Computed values

crystal  space group  case  method  calculated min. direct gap [eV]
zirconium(IV) sulfide  P-3m1  P = 3 GPa  PBE  1.211